Computed values

amorphous InGaZnO4 (cooled at 270 K/ps), O atom (neighbours Ga at 1.85 Å (which has 4 O), Ga at 1.90 Å (4 O), Ga at 1.98 Å (5 O)), defect-free, quenched sample 6 by DFT-r2SCAN (remark: not checked against measurements; a learned potential made the glass) => O 1s BE shift (initial state only) vs. mean O BE of the defect-free film 0.06 eV
amorphous In-Ga-Zn-O (In:Ga:Zn = 2:1:1), O atom (bonded to 1 In, 1 Ga and 1 Zn; 2.59 Å from the defect) at interstitial H (charge -1; as H on metal; nearest metals Ga at 1.8 Å, In at 2.0 Å, Zn at 2.5 Å, In at 3.1 Å and Ga at 3.2 Å) by DFT-r2SCAN (remark: not checked against measurements; a learned potential made the glass; usually not the lowest form at this charge; without the cell's charged background, about 0.2 eV higher per unit of positive charge; with the core hole its sign may differ) => O 1s BE shift (initial state only) vs. mean O BE of the defect-free film -0.25 eV, O 1s binding energy shift in the initial-state approximation, relative to the same atom without the defect -0.31 eV